First-principles data

formula & symmetry & case & method & volume [Å³/atom] \\
\hline
Al6P5As & P3m1 & at 1.5 GPa & PET-OMAD-S+D3(BJ) (machine-learned potential) & 20.0 \\